Computed values

Pb<sub>3</sub>GeSe<sub>4</sub> (P4/mmm) / DFT-LDA (remark: doubtful: it includes the strain energy of another functional's geometry) / formation energy -0.39 eV per atom